First-principles data

HSE06 hybrid DFT run on Cs3VCl6 (P2_1/c) finished: calculated band gap = 3.13 eV
r2SCAN meta-GGA run on CaCoNi2Ga4 (R-3m) (remark: metallic, and in good metals electrons carry most of the heat) finished: bulk over shear modulus = 1.74, longitudinal sound speed = 4.92 km/s, transverse sound speed = 2.80 km/s, mean sound speed = 3.11 km/s, Debye temperature = 371 K, minimum lattice thermal conductivity = 0.94 W/(m K)
r2SCAN meta-GGA run on Ni5CuGa2 (Pbam) finished: volume = 11.2 Å³ per atom
r2SCAN meta-GGA run on Hf3Zr3ZnBi2 (P-62m) finished: volume = 22.3 Å³ per atom
r2SCAN meta-GGA run on SrPtSn2 (Cmcm) finished: elastic constant (C11) = 94.3 GPa, elastic constant (C12) = 49.9 GPa, elastic constant (C13) = 32.9 GPa, elastic constant (C22) = 123 GPa, elastic constant (C23) = 68.9 GPa, elastic constant (C33) = 116 GPa
r2SCAN+rVV10 run on C26H30Cu2N4O10 (P-1) finished: electron mass (at 7° from a) = 41 m_e
r2SCAN+U+rVV10 run on RbTi2Br6 (C2/m) finished: site moments (Ti) = 1.26 μB
r2SCAN+rVV10 run on Rb4Y3ScTe8 (R-3m) finished: field gradient Vzz (Y) = 0.64 ×10²¹ V/m², field gradient's asymmetry (Y) = 0.27, field gradient Vzz (Sc) = -0.105 ×10²¹ V/m², field gradient's asymmetry (Sc) = 0.00, quadrupole coupling size (Sc) = 0.561 MHz, highest NQR line (Sc) = 0.120 MHz
r2SCAN meta-GGA run on La2Cu2Zn15 (R-3m) finished: nearest neighbours (Zn–Zn) = 2.53 Å, nearest neighbours (Cu–Cu) = 2.61 Å, nearest neighbours (La–Cu) = 3.14 Å
r2SCAN meta-GGA run on CaYRh2 (P4/mmm) finished: interband ε2 (3 eV) = 7.9, interband ε2 (5 eV) = 8.0
r2SCAN+rVV10 run on MgGaBi (Pnma) finished: quadrupole coupling size (Ga) = 20.9 MHz, highest NQR line (Ga) = 10.5 MHz, field gradient Vzz (Bi) = -13.5 ×10²¹ V/m², field gradient's asymmetry (Bi) = 0.77, quadrupole coupling size (Bi) = 138 MHz, highest NQR line (Bi) = 21.8 MHz
r2SCAN+rVV10 run on C11H19NO6 (P-1) finished: nearest neighbours (H–O) = 1.01 Å, nearest neighbours (H–N) = 1.03 Å, nearest neighbours (C–H) = 1.09 Å, nearest neighbours (C–O) = 1.22 Å
r2SCAN meta-GGA run on Sr2MgAu3Al4 (P-4m2) finished: reflectance (450 nm) = 49 %, reflectance (550 nm) = 59 %, reflectance (633 nm) = 64 %, reflectance (650 nm) = 64 %
r2SCAN meta-GGA run on SrIrPtGa2 (P4/nmm) finished: electrons per atom (filled shells, Ir 5d) = 8.2, band centre from the Fermi level (filled shells, Ir 5d) = -2.35 eV, electrons per atom (filled shells, Pt 5d) = 9.1, band centre from the Fermi level (filled shells, Pt 5d) = -3.54 eV, electrons per atom (filled shells, Ga 4s) = 1.3, band centre from the Fermi level (filled shells, Ga 4s) = -6.76 eV
r2SCAN meta-GGA run on LaPtO3 (Pbcm) finished: mean electron mass = 2.70 electron masses
r2SCAN meta-GGA run on Mg4Cu2Zn (R-3m) finished: width of hyperbolic range = 0.00 eV, mean interband ε2 from 800 to 2500 nm = 40
r2SCAN+rVV10 run on C7H6N2S (P21/m) finished: quadrupole coupling size (S) = 36.5 MHz, highest NQR line (S) = 18.6 MHz
r2SCAN+U run on CaFePuO6 (P-31c) finished: sizes of spin moments (with spin-orbit coupling, Fe) = 3.96 μB, sizes of spin moments (with spin-orbit coupling, Pu) = 1.10 μB, net spin moment (with spin-orbit coupling) = 5.95 μB per formula unit
r2SCAN meta-GGA run on Ag5Al (Pmmn) finished: electrons per atom (filled shells, Ag 4d) = 9.8, band centre from the Fermi level (filled shells, Ag 4d) = -5.09 eV, electrons per atom (filled shells, Al 3p) = 2.7, band centre from the Fermi level (filled shells, Al 3p) = -3.44 eV
r2SCAN meta-GGA run on La8RhPd5 (I-4) finished: density = 7.54 g/cm³
r2SCAN meta-GGA run on Pd3Pt12Zn (P4/mmm) finished: net moment = 0.10 μB per atom
r2SCAN meta-GGA run on Hf6PdSn (Pm-3) (remark: metallic, and in good metals electrons carry most of the heat) finished: bulk over shear modulus = 2.28, longitudinal sound speed = 3.79 km/s, transverse sound speed = 1.99 km/s, mean sound speed = 2.23 km/s, Debye temperature = 242 K, minimum lattice thermal conductivity = 0.57 W/(m K)
r2SCAN meta-GGA run on RbCoScS3 (P21/m) finished: electrons per atom (filled shells, Rb 4p) = 6.0, band centre from the valence band top (filled shells, Rb 4p) = -10.94 eV, electrons per atom (filled shells, Co 3d) = 7.5, band centre from the valence band top (filled shells, Co 3d) = -2.57 eV, electrons per atom (filled shells, Sc 3d) = 1.6, electrons per atom (filled shells, S 3p) = 4.9
r2SCAN meta-GGA run on AgAu4Zn (C2/m) finished: unscreened plasma energy of free electrons = 8.13 eV, least unscreened plasma energy over polarisations = 7.96 eV, plasmonic quality −ε1/ε2 at 633 nm = 4.0, sunlight absorbed by an opaque piece = 18 %, daylight through a 10 nm film = 56 %, width of hyperbolic range = 0.00 eV
r2SCAN meta-GGA run on Ag2Mn2NpS6 (C2/m) finished: energy of formation = -0.94 eV per atom
r2SCAN+rVV10 run on Y4ScTe5 (I4/m) finished: states at the Fermi level = 0.61 per eV per atom
r2SCAN+U run on Ba6UO8 (Fm-3m) finished: states at the Fermi level = 0.15 per eV per atom
r2SCAN meta-GGA run on La5Y4Sc (P4/mmm) finished: nearest neighbours (La–Sc) = 3.47 Å, nearest neighbours (La–Y) = 3.64 Å
r2SCAN meta-GGA run on Ti2NiIr2AuAl2 (P-4m2) finished: mean Bader charge (Ti) = 1.49 e, mean Bader charge (Ni) = -0.70 e, mean Bader charge (Ir) = -2.36 e, mean Bader charge (Au) = -1.22 e, mean Bader charge (Al) = 1.83 e
r2SCAN+rVV10 run on YAuSnTe3 (Cmcm) finished: electrons per atom (filled shells, Y 4d) = 2.0, electrons per atom (filled shells, Au 5d) = 9.7, band centre from the Fermi level (filled shells, Au 5d) = -4.60 eV, electrons per atom (filled shells, Sn 5s) = 1.9, band centre from the Fermi level (filled shells, Sn 5s) = -6.59 eV, electrons per atom (filled shells, Sn 5p) = 1.8
r2SCAN meta-GGA run on NiAs-type AlAs (P63/mmc) finished: field gradient Vzz (Al) = 0.17 ×10²¹ V/m², field gradient's asymmetry (Al) = 0.00, quadrupole coupling size (Al) = 0.617 MHz, highest NQR line (Al) = 0.185 MHz, field gradient Vzz (As) = 1.27 ×10²¹ V/m², field gradient's asymmetry (As) = 0.00
r2SCAN meta-GGA run on LaZrTi (P4/nmm) finished: electrons per atom (filled shells, La 5d) = 2.5, band centre from the Fermi level (filled shells, La 5d) = -1.13 eV, electrons per atom (filled shells, La 4f) = 0.1, band centre from the Fermi level (filled shells, La 4f) = -0.62 eV, electrons per atom (filled shells, Zr 4d) = 3.1, band centre from the Fermi level (filled shells, Zr 4d) = -1.25 eV